Simulation summary

| crystal | symmetry | case | theory | remark | bulk modulus [GPa] |
|---|---|---|---|---|---|
| Y2ZnGeN4 | #121 | - | SevenNet-0 (machine-learned potential) | - | 112 |
| Pd2TiO6 | #162 | cell parameters taken from ZrPd2O6 | hybrid DFT (HSE06) | - | 159 |
| Ta5WRu4 | P4/mmm | - | PET-OMat-S (machine-learned potential) | doubtful: the cell is unstable against strain in DFT | 246 |
| SrPtTl6 | P4/mmm | - | MACE-MPA-0 (machine-learned potential) | doubtful: it relaxed to a cell whose proportions differ from the given one's by over 8% | 25 |
| ScLaZn6 | #123 | - | PET-OMAD-S (machine-learned potential) | - | 71 |
| HfWAg | P4/nmm | - | PET-OMAD-S (machine-learned potential) | - | 163 |
| In4B3P7 | #44 | - | PET-MAD-S 1.6 (machine-learned potential) | - | 94 |
| gold monosulfide | #14 | - | DFT-LDA | doubtful: it relaxed to a cell whose proportions differ from the given one's by over 8% | 77 |